Task: estimate the r²SCAN on HSE06 geometries result for Ca on Hf's site next to a vacancy of O in monoclinic HfO2 (P21/c) (charge -1, spin 1/2, on the O site with 3 Hf at a mean 2.08 Å, about C1 symmetry, nucleus: O with 3 Hf at 2.09 to 2.22 Å and 1 Ca at 2.33 Å, 4.52 Å from the atom with the most spin) (remark: in a test radical the isotropic part was over 25% off the all-electron value).
Answer: isotropic hyperfine parameter a for ¹⁷O -8.75 MHz and anisotropic ¹⁷O hyperfine coupling constant b (A∥ = a + 2b) -3.13 MHz